Computed values

[PBEsol (partly with r²SCAN force constants) + T-matrix and Boltzmann transport] AlN, As_i, charge state -1, free-carrier scattering neglected, defect concentration 1 × 10²⁰ cm⁻³, directionally averaged (remark: the same calculation in r2SCAN missed its lab check on dopants that give free carriers; the defect's scattering is probably a little low; rough, as an atom is too loosely held to be harmonic): κ_ph at T = 200 K = 72.3 W/mK, κ_ph at T = 400 K = 56.9 W/mK, κ_ph at T = 600 K = 46.3 W/mK
[PBEsol ΔSCF on r²SCAN+rVV10 geometries] bare Ru(0001), F atom (bonded to C; one of 3 alike) of intact adsorbed CF3COOH, coverage 0.99 per nm² (remark: not checked against measurements): ΔBE(F 1s) vs. F bonded to C in CF3COOH(g) (adsorbate-free surface work function Φ added) = -2.37 eV
[LAK on r²SCAN geometries] amorphous 1:1:4 indium-gallium-zinc oxide, O atom (bonded to 1 Ga and 2 Zn; to 1 Ga and 3 Zn without the defect; 3.21 Å from the defect) at an O vacancy holding one H (charge -1; as H on metal; the missing O was bonded to 4 Zn; nearest metals Zn at 1.9 Å, Zn at 2.1 Å, Zn at 2.1 Å, Zn at 2.8 Å and Zn at 3.0 Å) (remark: such values missed their lab check; a learned potential made the glass; it may ionize in a larger cell; metals trap two of the electrons, and in HSE06 such forms are almost never as stable as charge +1): ¹⁷O quadrupolar coupling constant C_Q = 3.92 MHz
[optB88-vdW//rev-vdW-DF2] Rh2Si [Pnma], (001) surface, outer planes as cut: Si/Rh/Rh/Si at depths of 0.0/0.3/1.3/1.6 Å, axes: 5.5 × 3.9 × 7.4 Å (remark: not checked against measurements): E_vac − E_F = 4.92 eV
[r2SCAN meta-GGA] substitutional F on the O site in amorphous In-Ga-O (In:Ga = 1:1), O site with Ga–O = 2.02 Å and In–O = 2.09, 2.17, 2.33 Å before defect formation, E_F = E_CBM, chemical potentials from ½F2 and ½O2 (remark: a learned potential made the glass; not checked against measurements; one site in one model): E_f (q = +1) = -0.64 eV
[HSE06 hybrid DFT] alpha-Al2O3 [R-3c], Cr on Al's site: d_NN(Cr–O) at q = +2 = 1.68 Å, displacement of Cr from the lattice site in charge state +2 = 0.04 Å, d_NN(Cr–O) at q = +1 = 1.83 Å, displacement of Cr from the lattice site in charge state +1 = 0.01 Å, d_NN(Cr–O) at q = 0 = 1.93 Å, displacement of Cr from the lattice site in charge state 0 = 0.04 Å
[r2SCAN meta-GGA] amorphous 2:1:3 indium-gallium-zinc oxide, O atom (bonded to 1 In and 3 Zn; 3.32 Å from the defect) at interstitial H (charge -1; as H on metal; nearest metals Zn at 1.6 Å, Zn at 1.9 Å, Zn at 2.1 Å, Zn at 2.3 Å and Zn at 3.0 Å) (remark: such values missed their lab check; a learned potential made the glass; usually not the lowest form at this charge): ¹⁷O quadrupolar coupling constant C_Q = 3.59 MHz, quadrupole asymmetry parameter η = 0.61
[r²SCAN with semicore states] amorphous In-Ga-Zn oxide (In:Ga:Zn = 2:1:1), O atom (bonded to 1 In, 1 Ga and 2 Zn at 1.84 to 2.33 Å), defect-free, quenched sample 2 (remark: such values missed their lab check; a learned potential made the glass; the sign means little, as η is near 1): ¹⁷O quadrupolar coupling constant C_Q = 2.55 MHz
[LC-ωPBE-D3(BJ)/SMD//B3LYP-D4 with no outer waters] the aqueous half-reaction [MoCl3(OH)(H2O)2] + H⁺ + e⁻ ⇌ [MoCl3(H2O)3] (remark: the same calculation in ωB97M-V/SMD missed its lab check; the method's mean absolute error on like measurements is 0.44 V): standard redox potential (vs. SHE) = 0.63 V
[r2SCAN meta-GGA] 4H-SiC [P63mc, #186], Cr_Si, ground-state configuration in each charge state (remark: not checked against measurements): relaxation volume ΔV_rel of the +1 charge state, Fermi energy at the valence band edge = 1.4 Å^3, relaxation volume ΔV_rel of the +1 charge state, Fermi energy at the conduction band edge = 1.8 Å^3, sensitivity of the defect formation energy to biaxial tensile strain in the (001) plane, charge state +1, electron chemical potential at the VBM = -73 meV/%, strain derivative of the defect formation energy for uniaxial stress along [100] (tensile strain positive), charge state +1, E_F at the VBM, minimum over defect orientations = -29 meV/%, max. dE_f/dε over orientations (uniaxial stress ∥ [100], tensile ε > 0, q = +1, E_F = E_VBM) = -29 meV/%
[rev-vdW-DF2//r²SCAN+rVV10] CO2 adsorbed on hydroxylated hexagonal La2O3(0001), with 10.0 OH per nm², coverage 0.83 per nm², intact (remark: not checked against measurements; one of several forms of this termination; the surface is metastable, as it has a lower form; a bond of the surface opens): adsorption energy, defined as E(adsorbate/surface) − E(surface) − E(free adsorbate) = -1.25 eV
[r²SCAN+rVV10] a free-standing (001) film of 6 cation layers cut from monoclinic (P21/c) Hf0.5Zr0.5O2, Hf and Zr in alternate planes, with 1 NH3 taken up on each face per 27 Å² cell (remark: not checked against measurements; sensitive to the arrangement of H): mean bond length in cation plane 1 from the higher-E_vac surface = 2.130 Å, mean bond length in cation plane 2 from the higher-E_vac surface = 2.131 Å, mean bond length in cation plane 3 from the higher-E_vac surface = 2.134 Å, mean bond length in cation plane 4 from the higher-E_vac surface = 2.134 Å, mean bond length in cation plane 5 from the higher-E_vac surface = 2.131 Å, mean bond length in cation plane 6 from the higher-E_vac surface = 2.130 Å
[r²SCAN+rVV10] B1-phase AlN with B occupying 16.7% of cation sites, zero external stress, random alloy modelled by one Al40B8N48 SQS: cell volume normalized per cation site = 16.50 Å^3
[ωB97M-V//r²SCAN+rVV10] amorphous SiO2 with 4.1 OH per nm², reaction O-H* + Ru(EtCp)2 → O-Ru(EtCp)* + EtCpH (Ru(EtCp)2 = bis(ethylcyclopentadienyl)ruthenium) at a full inhibitor layer of butyl(dimethylamino)dimethylsilane (bound by SiMe2(nBu)(NMe2) + H* → SiC6H15* + C2H7N; 2.1 per nm²), 1.45 nm² cell (remark: not checked against measurements; an unconfirmed saddle; one patch of a glass that a learned potential made; the slab has a lower form): E_TS − E(separated reactants) = 1.95 eV, energy barrier with respect to the adsorbed state = 2.81 eV
[rev-vdW-DF2] CoO[MeC(NMe)2] on the Co(0001) surface, Me-amd: N,N'-dimethylacetamidinate: net adsorbate charge (Bader partitioning of the electron density) = -1.01 e, ΔWF on adsorption, 0.85 nm² per adsorbate = -1.59 eV, highest harmonic vibrational frequency of the adsorbate = 3037 cm^-1
[r²SCAN+rVV10//PBE0-D3(BJ)] gas-phase reaction SiI3OCH(CH2N(CH3)2)(CH3) → SiI3OC(CH2)(CH3) + HN(CH3)2 (remark: not checked against measurements): Δ_rH(298 K) = 78.1 kJ/mol